{"formula": "orthorhombic Fe2CrO4", "sg": "Imma", "xc": "PBEsol", "volume [Å³ per atom]": 10.0}